{"formula": "SbSeZr", "sg": "#71", "xc": "r2SCAN meta-GGA", "Θ_D (elastic) [K]": 315.0}
{"formula": "Cr3N2", "case": "(0001) film, about 7 Å thick, with P for the outermost N", "xc": "BLYP", "density of states N(E) averaged over approximately E_F ± 0.2 eV [states/eV per atom]": 1.087}
{"formula": "(110) BiCaCu surface", "sg": "#216", "case": "7.0 Å thin film", "xc": "r2SCAN meta-GGA", "remark": "doubtful: it includes the strain energy of another functional's geometry", "γ_surf [J/m^2]": 0.76}
{"formula": "CoO₆PbRu", "sg": "#149", "xc": "DFT (PBEsol)", "magnetic moment [μB/atom]": 0.11}
{"formula": "InGaAl2O6", "sg": "R3m", "case": "Ge substituting for Ga, 1 in 4", "xc": "HSE06 hybrid DFT", "calculated maximum bandgap in the neighbourhood of the Fermi energy [eV]": 3.296, "calculated HOMO-LUMO gap [eV]": 0.000}
{"formula": "CuO₆ScSr₂", "sg": "#225", "xc": "HSE06 hybrid DFT", "remark": "doubtful", "calculated band gap [eV]": 0.80}
{"formula": "CaInMg", "sg": "#129", "case": "substitutional tin on the magnesium site, 1 of 16 replaced", "xc": "DFT (PBEsol)", "density of states N(E) averaged over approximately E_F ± 0.4 eV [states/eV per atom]": 0.499}
{"formula": "ordered Mg₀.₂₅Cd₀.₂₅Zn₀.₅Se", "sg": "#25", "case": "neutral selenium interstitial, supercell size: 32 atoms", "xc": "B3LYP", "calculated maximum bandgap in the neighbourhood of the Fermi energy [eV]": 2.498, "calculated HOMO-LUMO gap [eV]": 2.498}
{"formula": "chalcopyrite silver indium sulfide", "case": "substitutional rhodium on the silver site, 12.5% Rh doping", "xc": "HSE06 hybrid DFT", "calculated maximum bandgap in the neighbourhood of the Fermi energy [eV]": 0.885, "calculated HOMO-LUMO gap [eV]": 0.000, "net μ_spin per cell [μ_B]": 2, "maximum spin magnetic moment on a single atom [μ_B]": 1.444, "experiment": "undoped AgInS2 (chalcopyrite, I-42d): band gap 1.9 eV (298 K, low-temperature form)"}
{"formula": "(110) FeLiNbSn surface", "sg": "#216", "case": "4.3 Å thin film", "xc": "r2SCAN meta-GGA", "work function Φ [eV]": 3.50}
{"formula": "InMg₂Rh₄Ti", "sg": "#123", "case": "neutral indium monovacancy, 32-atom supercell, elemental reference states", "xc": "r2SCAN+D3(BJ)", "defect formation energy [eV]": 4.18}
{"formula": "MgZrSb", "sg": "P4/nmm", "xc": "SevenNet-0 (machine-learned potential)", "atomic volume [Å^3/atom]": 24.1}